| Compound | Space group | System | Theory | Remark | Result |
|---|---|---|---|---|---|
| TiNi₂B₄ | Immm | - | r2SCAN | - | crystallographic density D_x 6.04 g/cm^3; energy above the convex hull of competing phases 39 meV/atom; atomization energy per atom 6.12 eV/atom; electronic DOS g(E_F) 0.38 per eV per atom |
| Sn4TeS3 | Pm | - | r2SCAN+rVV10 | - | volume 26.9 Å³ per atom |
| NbW₈ | I4/mmm | - | r2SCAN | - | crystallographic density D_x 17.91 g/cm^3; energy above the convex hull of competing phases 4 meV/atom; atomization energy per atom 7.83 eV/atom; electronic DOS g(E_F) 0.35 per eV per atom |
| Pd₁₆C | Im3̄m | - | r2SCAN | the magnetic order is undecided | magnetic moment 0.17 μB/atom |
| Y₂Mo₄O₁₅ | P2₁/c | - | HSE06 | - | formation enthalpy -2.45 eV/atom |
| MgTi₃N₄ | I4/mmm | - | r2SCAN | - | crystallographic density D_x 4.90 g/cm^3; energy above the convex hull of competing phases 1 meV/atom; atomization energy per atom 6.13 eV/atom; electronic DOS g(E_F) 0.31 per eV per atom |
| MnCoGa | P3m1 | - | r2SCAN | - | modulus of elasticity in shear 63 GPa; Young's modulus of elasticity 163 GPa |
| Nb18Ga11Sn | C2 | - | r2SCAN | - | modulus of elasticity in shear 101 GPa; Young's modulus of elasticity 254 GPa |
| TiGe | Pnma | - | r2SCAN | - | volume 15.9 Å³ per atom |
| CuAsTe | Pnma | (312) surface | r2SCAN+rVV10 | - | surface formation energy 0.54 J m⁻² |
| Mg₄Fe₃SnP₁₆O₄₈ | P1̄ | - | r2SCAN+U | - | crystallographic density D_x 3.06 g/cm^3; energy above the convex hull of competing phases 24 meV/atom |
| CdBe₄Te₅ | I4̄ | (130) surface | r2SCAN+rVV10 | - | surface formation energy 0.61 J m⁻² |
| YMn15Ni16 | Fm-3m | (100) surface | r2SCAN | - | surface formation energy 1.98 J m⁻² |
| NaBa₇Sr₈(O₂)₁₆ | P1 | - | r2SCAN0 | the magnetic order is undecided | site magnetic moment (max.) 0.32 Bohr magnetons; spontaneous magnetization 0.02 T |
| Pt₁₃B₂ | P1̄ | - | LDA | - | volume 14.6 Å³ per atom |
| Sc3Zr5N8 | R-3m | - | r2SCAN | - | modulus of elasticity in shear 173 GPa; Young's modulus of elasticity 420 GPa |